## Cd3ZnS3Te (Pm)
hybrid DFT (HSE06) results
remark: without LO-TO splitting
highest Γ-point phonon frequency: 294 1/cm